HSE03 run on CoRu3Nb2 (#166), in the Nb2Fe3Co lattice finished: density of states within about 0.2 eV of the Fermi level = 0.962 states/eV per atom
DFT (r2SCAN) run on GaIn2Fe6Ti3 (#71) (remark: doubtful) finished: energy of mixing from TiFe2In and TiFe2Ga in the Fm-3m structure = -11.62 meV/atom, Poisson's ratio (Hill average) = 0.376, longitudinal speed of sound in a polycrystal = 4.637 km/s, transverse speed of sound in a polycrystal = 2.067 km/s, elastic Debye temperature = 284.5 K
hybrid DFT (HSE06) run on Hg3S2Se (#157) finished: computed band gap = 0.23 eV
hybrid DFT (HSE06) run on Ag3SO4F (P-43m), -2% uniaxial strain along [110] finished: computed smallest direct gap = 3.742 eV, energy relative to the unstrained cell = 0.389 meV/atom, uniaxial stress, positive in tension = -0.442 GPa